DFT results

When a free-standing 0.81 nm diameter [110] nanowire of Rh in Fm-3m (10 atoms per repeat, 300 K, current along the wire) is calculated with r2SCAN (remark: not checked against measurements; magnetic here, unlike the bulk, perhaps spuriously; functionals differ widely on its moments; a lower magnetic state may have been missed), the ballistic electrical conductance for a chemical potential shift of -0.2 eV is 10.5 G₀, the ballistic electrical conductance for a chemical potential shift of -0.1 eV is 9.50 G₀, the ballistic electrical conductance for a chemical potential shift of +0.1 eV is 9.94 G₀ and the ballistic electrical conductance for a chemical potential shift of +0.2 eV is 9.79 G₀. When a free-standing wire, 0.43 nm across and running along [110], of cubic ZrN (zirconium(III) nitride) in Fm-3m (4 atoms/cell, cell formula Zr2N2, 300 K, I ∥ wire axis) is calculated with RPBE on rescaled r2SCAN geometries (remark: not checked against measurements; gapped, so only thermal carriers conduct and the value is very unsure), the G_ball is 0.0032 G₀, the conductance per unit cross-section in the ballistic limit is 0.0017 ×10¹⁵ S/m², the ballistic G/A as a fraction of the bulk value is 0.0015 and the relative conductivity σ/σ_bulk (constant-τ approximation, same τ for both) is 0.0003. We ran r2SCAN on a free-standing 1.23 nm diameter [2-1-10] nanowire of Os in P63/mmc (23 atoms per repeat, 300 K, current along the wire) (remark: not checked against measurements; magnetic here, unlike the bulk, perhaps spuriously; functionals differ widely on its moments; its moments gain little, and may vanish with more k-points) and found that its G_ball is 21.0 G₀, its conductance per unit cross-section in the ballistic limit is 1.38 ×10¹⁵ S/m², its ballistic G/A as a fraction of the bulk value is 1.18, its relative conductivity σ/σ_bulk (constant-τ approximation, same τ for both) is 0.780 and its G↑/(G↑ + G↓) in the ballistic limit (↑ = majority spin) is 51 %. When a free-standing 0.87 nm diameter [100] nanowire of Ag in Fm-3m (14 atoms per repeat, 300 K, current along the wire) is calculated with RPBE on rescaled r2SCAN geometries (remark: not checked against measurements), the ballistic electrical conductance for a chemical potential shift of -0.2 eV is 4.07 G₀, the ballistic electrical conductance for a chemical potential shift of -0.1 eV is 5.16 G₀, the ballistic electrical conductance for a chemical potential shift of +0.1 eV is 7.91 G₀ and the ballistic electrical conductance for a chemical potential shift of +0.2 eV is 7.71 G₀. When a free-standing wire, 1.26 nm across and running along [110], of tetragonal WSi2 (tungsten silicide) in I4/mmm (42 atoms/cell, cell formula W14Si28, 300 K, I ∥ wire axis) is calculated with r2SCAN (remark: not checked against measurements; magnetic here, unlike the bulk, perhaps spuriously; functionals differ widely on its moments; its moments gain little, and may vanish with more k-points; the k-mesh may miscount a channel), the ballistic electrical conductance for a chemical potential shift of -0.2 eV is 2.29 G₀, the ballistic electrical conductance for a chemical potential shift of -0.1 eV is 2.43 G₀, the ballistic electrical conductance for a chemical potential shift of +0.1 eV is 3.46 G₀ and the ballistic electrical conductance for a chemical potential shift of +0.2 eV is 3.61 G₀. When a free-standing wire, 1.55 nm across and running along [110], of cubic Al3Sc (scandium trialuminide) in Pm-3m (64 atoms/cell, cell formula Al48Sc16, 300 K, I ∥ wire axis) is calculated with RPBE on rescaled r2SCAN geometries (remark: not checked against measurements), the ballistic electrical conductance for a chemical potential shift of -0.2 eV is 9.72 G₀, the ballistic electrical conductance for a chemical potential shift of -0.1 eV is 7.34 G₀, the ballistic electrical conductance for a chemical potential shift of +0.1 eV is 8.58 G₀ and the ballistic electrical conductance for a chemical potential shift of +0.2 eV is 7.04 G₀. When a free-standing wire, 0.87 nm across and running along [2-1-10], of hexagonal Co (cobalt metal) in P6_3/mmc (14-atom repeat unit, axial transport at 300 K) is calculated with RPBE on rescaled PBEsol geometries (remark: not checked against measurements), the ballistic electrical conductance for a chemical potential shift of -0.2 eV is 10.8 G₀, the ballistic electrical conductance for a chemical potential shift of -0.1 eV is 10.5 G₀, the ballistic electrical conductance for a chemical potential shift of +0.1 eV is 10.6 G₀ and the ballistic electrical conductance for a chemical potential shift of +0.2 eV is 10.7 G₀. We ran PBEsol on rescaled r2SCAN geometries on a free-standing wire, 1.2 nm across and running along [100], of cubic CoSi2 (cobalt disilicide) in Fm-3m (48 atoms/cell, cell formula Co16Si32, 300 K, I ∥ wire axis) (remark: not checked against measurements; functionals differ widely on its moments; its moments gain little, and may vanish with more k-points) and found that its ballistic electrical conductance for a chemical potential shift of -0.2 eV is 5.79 G₀, its ballistic electrical conductance for a chemical potential shift of -0.1 eV is 5.76 G₀, its ballistic electrical conductance for a chemical potential shift of +0.1 eV is 5.18 G₀ and its ballistic electrical conductance for a chemical potential shift of +0.2 eV is 7.37 G₀. When a free-standing wire, 0.48 nm across and running along [110], of cubic Au (gold) in Fm-3m (3-atom repeat unit, axial transport at 300 K) is calculated with PBEsol + non-self-consistent spin-orbit coupling on rescaled r2SCAN geometries (remark: not checked against measurements), the G_ball is 3.00 G₀, the conductance per unit cross-section in the ballistic limit is 1.32 ×10¹⁵ S/m², the ballistic G/A as a fraction of the bulk value is 1.43 and the relative conductivity σ/σ_bulk (constant-τ approximation, same τ for both) is 1.20. When a free-standing wire, 0.47 nm across and running along [110], of cubic NiAl (nickel monoaluminide) in Pm-3m (6 atoms/cell, cell formula Al3Ni3, 300 K, I ∥ wire axis) is calculated with PBEsol on rescaled r2SCAN geometries (remark: not checked against measurements; functionals differ widely on its moments; its moments gain little, and may vanish with more k-points), the G_ball is 3.84 G₀, the conductance per unit cross-section in the ballistic limit is 1.71 ×10¹⁵ S/m², the ballistic G/A as a fraction of the bulk value is 1.66 and the relative conductivity σ/σ_bulk (constant-τ approximation, same τ for both) is 1.59. When a free-standing 0.43 nm diameter [100] nanowire of Ru2Si in Pnma (6 atoms per repeat, as Ru4Si2, 300 K, current along the wire) is calculated with RPBE on rescaled r2SCAN geometries (remark: not checked against measurements), the ballistic electrical conductance for a chemical potential shift of -0.2 eV is 2.90 G₀, the ballistic electrical conductance for a chemical potential shift of -0.1 eV is 1.86 G₀, the ballistic electrical conductance for a chemical potential shift of +0.1 eV is 1.46 G₀ and the ballistic electrical conductance for a chemical potential shift of +0.2 eV is 1.67 G₀. We ran RPBE on rescaled r2SCAN geometries on a free-standing 1.25 nm diameter [100] nanowire of NbAs in I41md (24 atoms per repeat, as Nb12As12, 300 K, current along the wire) (remark: not checked against measurements; partly reconstructed from the ideal cut; functionals differ widely on its moments; its moments gain little, and may vanish with more k-points) and found that its ballistic electrical conductance for a chemical potential shift of -0.2 eV is 4.42 G₀, its ballistic electrical conductance for a chemical potential shift of -0.1 eV is 3.15 G₀, its ballistic electrical conductance for a chemical potential shift of +0.1 eV is 2.98 G₀ and its ballistic electrical conductance for a chemical potential shift of +0.2 eV is 2.75 G₀. When a free-standing wire, 1.07 nm across and running along [0001], of hexagonal TaN (tantalum(III) nitride) in P-6m2 (24 atoms/cell, cell formula Ta12N12, 300 K, I ∥ wire axis) is calculated with PBEsol + non-self-consistent spin-orbit coupling on rescaled r2SCAN geometries (remark: not checked against measurements; functionals differ widely on its moments), the G_ball is 9.29 G₀, the conductance per unit cross-section in the ballistic limit is 0.810 ×10¹⁵ S/m², the ballistic G/A as a fraction of the bulk value is 54.5 and the relative conductivity σ/σ_bulk (constant-τ approximation, same τ for both) is 43.3. When a free-standing wire, 0.74 nm across and running along [010], of orthorhombic IrSi (iridium monosilicide) in Pnma (10 atoms/cell, cell formula Ir5Si5, 300 K, I ∥ wire axis) is calculated with PBEsol on rescaled r2SCAN geometries (remark: not checked against measurements; functionals differ widely on its moments; its moments gain little, and may vanish with more k-points), the ballistic electrical conductance for a chemical potential shift of -0.2 eV is 2.50 G₀, the ballistic electrical conductance for a chemical potential shift of -0.1 eV is 3.16 G₀, the ballistic electrical conductance for a chemical potential shift of +0.1 eV is 4.33 G₀ and the ballistic electrical conductance for a chemical potential shift of +0.2 eV is 4.34 G₀. We ran PBEsol on rescaled r2SCAN geometries on a free-standing wire, 0.8 nm across and running along [100], of tetragonal TaAs (tantalum monoarsenide) in I4_1md (10 atoms/cell, cell formula Ta5As5, 300 K, I ∥ wire axis) (remark: not checked against measurements) and found that its G_ball is 2.04 G₀, its conductance per unit cross-section in the ballistic limit is 0.316 ×10¹⁵ S/m², its ballistic G/A as a fraction of the bulk value is 7.80 and its relative conductivity σ/σ_bulk (constant-τ approximation, same τ for both) is 9.34. We ran r2SCAN on a free-standing wire, 0.6 nm across and running along [100], of tetragonal CuAl2 (copper dialuminide) in I4/mcm (12 atoms/cell, cell formula Al8Cu4, 300 K, I ∥ wire axis) (remark: not checked against measurements; partly reconstructed from the ideal cut) and found that its G_ball is 3.64 G₀, its conductance per unit cross-section in the ballistic limit is 0.982 ×10¹⁵ S/m², its ballistic G/A as a fraction of the bulk value is 1.06 and its relative conductivity σ/σ_bulk (constant-τ approximation, same τ for both) is 0.666.